Crystal; Symmetry; System; Functional; Remark; Result
K2Zn3O4; C2/c; neutral H interstitial, 36-atom cell, from the pure elements; LDA; doubtful: it includes the strain energy of another functional's geometry; E_f 0.60 eV
AgRhF4; No. 15; neutral vacancy on the Ag sublattice (VAg), 24-atom cell, from the pure elements; LDA; doubtful: it includes the strain energy of another functional's geometry; E_f 0.39 eV
K2NaNbO4(100) slab; No. 82; 14.3 Å film; r2SCAN; -; ionisation energy 5.76 eV
MgLaNO; No. 26; -; r2SCAN; -; electron band mass 0.38 mₑ
SrAg2SbAs(100) slab; No. 129; 4.6 Å film; MS1; doubtful: it includes the strain energy of another functional's geometry; specific surface energy 0.57 J/m²
RaPtBiO6; No. 149; neutral vacancy on the O sublattice (VO), 27-atom cell, from the pure elements; N12; doubtful: it includes the strain energy of another functional's geometry; E_f 0.92 eV
TiVZn4(101) slab; No. 123; 10.6 Å film; HSE06; doubtful: it includes the strain energy of another functional's geometry; specific surface energy 1.80 J/m²
TaPt12In3; No. 123; Zn substituting for In (ZnIn) (site 1 of 2), 1 in 6; PBEsol; -; ΔE_sub 0.31 eV